Calculated properties

BaSr₃Pb₃Si in Imm2 by r2SCAN => net magnetization 0.00 μB per atom
Li₇Mg₄Cu₇Sb₂ in P3̄m1 by r2SCAN => net magnetization 0.00 μB per atom